Calculated properties

- tetragonal BaNbO6PbZr (I4/mmm): PBE (remark: doubtful: it includes the strain energy of another functional's geometry) ΔH_mix relative to BaPbNb2O6 (P4/mmm) and BaPbZr2O6 (P4/mmm) 19.46 meV per atom